Calculated properties

amorphous InGaZnO4 with a low mass density of 4.75 g cm⁻³, Ga atom (bonded to 4 O; 2.72 Å from the defect) at an O vacancy holding one H (charge -1; as H on metal; the missing O was bonded to 2 In and 1 Zn; nearest metals In at 2.1 Å, In at 2.1 Å, Zn at 2.2 Å, Zn at 2.7 Å and Zn at 3.6 Å); HSE06 on r2SCAN geometries (remark: such values missed their lab check; a learned potential made the glass; metals trap two of the electrons, and in HSE06 such forms are almost never as stable as charge +1); quadrupole coupling C_Q of ⁷¹Ga 15.5 MHz
amorphous-phase Ga2O3, Ga atom (bonded to 4 O; 3.07 Å from the defect) at interstitial H (charge -1; as H on metal; nearest metals Ga at 1.5 Å, Ga at 3.0 Å, Ga at 3.1 Å, Ga at 3.1 Å and Ga at 3.2 Å); LAK on r2SCAN geometries (remark: such values missed their lab check; a learned potential made the glass; usually not the lowest form at this charge); quadrupole coupling C_Q of ⁷¹Ga 12.1 MHz
amorphous InGaZnO_x (In/Ga/Zn molar ratio 2/2/1), Ga atom (bonded to 4 O; 2.72 Å from the defect) at interstitial H (charge -1; as a hydroxyl; nearest metals In at 2.6 Å, Ga at 2.7 Å, In at 2.8 Å, In at 2.9 Å and In at 2.9 Å); HSE06 on r2SCAN geometries (remark: such values missed their lab check; a learned potential made the glass; the structure isn't a minimum in HSE06; metals trap two of the electrons, and in HSE06 such forms are almost never as stable as charge +1; includes a lasting rearrangement of the glass); quadrupole coupling C_Q of ⁷¹Ga 12.1 MHz